Simulation summary

Formula, Case, Theory, Remark, ²H QCC (C_Q) [MHz], EFG asymmetry parameter η
amorphous InGaZnO4 with a low mass density of 5.53 g cm⁻³, "H atom (of a hydroxyl; nearest O at 0.982 and 1.77 Å; its O has In at 2.20 Å (which has 4 O), In at 2.38 Å (6 O), In at 2.50 Å (5 O)) at interstitial H (charge -1; as a hydroxyl; nearest metals Ga at 2.4 Å, In at 2.6 Å, In at 2.8 Å, Ga at 2.8 Å and In at 2.8 Å)", HSE06 on r2SCAN geometries, "such values missed their lab check, which had only other elements; a learned potential made the glass; the structure isn't a minimum in HSE06; metals trap two of the electrons, and in HSE06 such forms are almost never as stable as charge +1; includes a lasting rearrangement of the glass", 0.240, 0.07
a-In–Ga–Zn–O with cation ratio In:Ga:Zn = 3:1:2, "H atom (of a hydroxyl; nearest O at 0.998 and 1.67 Å; its O has Zn at 1.97 Å (which has 5 O), In at 2.31 Å (5 O), In at 2.34 Å (5 O)) at interstitial H (charge +1; as a hydroxyl; nearest metals Zn at 2.3 Å, Zn at 2.3 Å, In at 2.6 Å, In at 2.9 Å and In at 3.0 Å)", LAK on r2SCAN geometries, "such values missed their lab check, which had only other elements; a learned potential made the glass", 0.197, 0.09
a-In–Ga–Zn–O with cation ratio In:Ga:Zn = 3:1:1, "H atom (neighbours Ga at 1.59 Å (which has 3 O), In at 2.15 Å (5 O); nearest O at 2.57 and 2.73 Å) at an O vacancy holding one H (charge -1; as H on metal; the missing O was bonded to 2 In and 1 Ga; nearest metals Ga at 1.9 Å, In at 2.2 Å, In at 2.5 Å, In at 3.5 Å and In at 3.7 Å)", DFT (r2SCAN), "such values missed their lab check, which had only other elements; a learned potential made the glass; it may ionize in a larger cell; metals trap two of the electrons, and in HSE06 such forms are almost never as stable as charge +1", 0.081, 0.08
a-In–Ga–Zn–O with cation ratio In:Ga:Zn = 2:1:1, "H atom (of a hydroxyl; nearest O at 0.992 and 1.74 Å; its O has Ga at 1.95 Å (which has 4 O), Zn at 2.08 Å (4 O), Zn at 2.10 Å (5 O)) at interstitial H (charge -1; as a hydroxyl; nearest metals Ga at 2.3 Å, Ga at 2.4 Å, Zn at 2.6 Å, Zn at 2.6 Å and Zn at 2.6 Å)", LAK on r2SCAN geometries, "such values missed their lab check, which had only other elements; a learned potential made the glass; it may ionize in a larger cell; metals trap two of the electrons, and in HSE06 such forms are almost never as stable as charge +1", 0.207, 0.09
a-In–Ga–Zn–O with cation ratio In:Ga:Zn = 2:1:2, "H atom (neighbours Ga at 1.57 Å (which has 3 O), Zn at 2.03 Å (4 O); nearest O at 2.37 and 2.71 Å) at an O vacancy holding one H (charge +1; as H on metal; the missing O was bonded to 2 Ga and 1 Zn; nearest metals Ga at 1.8 Å, Zn at 2.1 Å, Ga at 2.3 Å, Zn at 2.9 Å and In at 3.2 Å)", DFT (r2SCAN), "such values missed their lab check, which had only other elements; a learned potential made the glass", 0.072, 0.16
amorphous Ga2O3, "H atom (neighbours Ga at 1.52 Å (which has 4 O); nearest O at 2.39 and 2.53 Å) at an O vacancy holding one H (charge -1; as H on metal; the missing O was bonded to 3 Ga; nearest metals Ga at 1.1 Å, Ga at 1.6 Å, Ga at 2.5 Å, Ga at 3.1 Å and Ga at 3.4 Å)", DFT (r2SCAN), "such values missed their lab check, which had only other elements; a learned potential made the glass; metals trap two of the electrons, and in HSE06 such forms are almost never as stable as charge +1", 0.083, 0.04
a-In–Ga–Zn–O with cation ratio In:Ga:Zn = 1:1:4, "H atom (of a hydroxyl; nearest O at 0.998 and 1.59 Å; its O has Zn at 2.07 Å (which has 4 O), In at 2.22 Å (5 O)) at interstitial H (charge +1; as a hydroxyl; nearest metals Zn at 2.5 Å, In at 2.6 Å, Ga at 2.7 Å, In at 2.8 Å and Zn at 2.9 Å)", HSE06 on r2SCAN geometries, "such values missed their lab check, which had only other elements; a learned potential made the glass", 0.193, 0.09
a-In–Ga–Zn–O with cation ratio In:Ga:Zn = 1:3:6, "H atom (of a hydroxyl; nearest O at 0.974 and 1.85 Å; its O has Zn at 1.96 Å (which has 4 O), Zn at 1.96 Å (5 O)) at interstitial H (charge -1; as a hydroxyl; nearest metals Zn at 2.4 Å, Zn at 2.4 Å, Zn at 2.6 Å, Zn at 2.7 Å and In at 2.7 Å)", DFT (r2SCAN), "such values missed their lab check, which had only other elements; a learned potential made the glass; it may ionize in a larger cell; metals trap two of the electrons, and in HSE06 such forms are almost never as stable as charge +1", 0.262, 0.04
a-In–Ga–Zn–O with cation ratio In:Ga:Zn = 1:1:2, "H atom (of a hydroxyl; nearest O at 0.967 and 2.61 Å; its O has Zn at 2.14 Å (which has 5 O), In at 2.18 Å (6 O), In at 2.37 Å (6 O)) at interstitial H (charge +1; as a hydroxyl; nearest metals Zn at 2.5 Å, Zn at 2.6 Å, In at 2.7 Å, In at 2.8 Å and Ga at 2.9 Å)", HSE06 on r2SCAN geometries, "such values missed their lab check, which had only other elements; a learned potential made the glass; includes a lasting rearrangement of the glass", 0.303, 0.03
amorphous In-Ga oxide (In:Ga = 3:1), "H atom (of a hydroxyl; nearest O at 0.982 and 1.83 Å; its O has In at 2.15 Å (which has 5 O), In at 2.19 Å (5 O)) at interstitial H (charge -1; as a hydroxyl; nearest metals In at 2.7 Å, In at 2.7 Å, In at 2.7 Å, Ga at 2.8 Å and In at 3.2 Å)", DFT (r2SCAN), "such values missed their lab check, which had only other elements; a learned potential made the glass; metals trap two of the electrons, and in HSE06 such forms are almost never as stable as charge +1; includes a lasting rearrangement of the glass", 0.241, 0.05
amorphous In-Ga-O with In:Ga = 1:1, "H atom (neighbours Ga at 1.67 Å (which has 4 O), In at 2.13 Å (5 O); nearest O at 2.69 and 2.71 Å) at an O vacancy holding one H (charge +1; as H on metal; the missing O was bonded to 1 In and 2 Ga; nearest metals Ga at 1.8 Å, Ga at 2.2 Å, In at 2.5 Å, Ga at 2.8 Å and In at 3.6 Å)", HSE06 on r2SCAN geometries, "such values missed their lab check, which had only other elements; a learned potential made the glass", 0.076, 0.06
amorphous In-Zn-O with In:Zn = 1:1, "H atom (of a hydroxyl; nearest O at 0.997 and 1.60 Å; its O has Zn at 2.01 Å (which has 4 O), In at 2.15 Å (5 O), In at 2.23 Å (7 O)) at interstitial H (charge -1; as a hydroxyl; nearest metals Zn at 2.4 Å, Zn at 2.5 Å, In at 2.5 Å, In at 2.6 Å and In at 2.7 Å)", DFT (r2SCAN), "such values missed their lab check, which had only other elements; a learned potential made the glass; it may ionize in a larger cell; metals trap two of the electrons, and in HSE06 such forms are almost never as stable as charge +1; includes a lasting rearrangement of the glass", 0.190, 0.04